Calculated properties

| crystal | system | functional | remark | log k (k in s⁻¹) for crossing the barrier from an intermediate, 100 °C | log k (k in s⁻¹) for crossing the barrier from an intermediate, 200 °C | log k (k in s⁻¹) for crossing the barrier from an intermediate, 300 °C | log k (k in s⁻¹) for crossing the barrier from an intermediate, 400 °C |
|---|---|---|---|---|---|---|---|
| SiO2(101) (α-cristobalite, 4.9 single silanols/nm²) | reaction Mg-O-H* + SiCl4 → Mg-O-SiCl3* + HCl (next cycle's ligand exchange; following O-H* + MgCp2 → O-Mg(C5H5)* + CpH and then O-Mg(C5H5)* + H2O → O-Mg(OH)* + CpH; the grafted Mg is bonded to two O and one OH of the surface), in-plane supercell area of 1.63 nm² | transition-state theory on HSE06-D3(BJ)//r2SCAN+rVV10 | r2SCAN+rVV10 missed its lab check on barriers; a higher saddle may lie on the way; the products lie above the transition state; the starting surface has a lower form | 8.0 | 8.9 | 9.4 | 9.8 |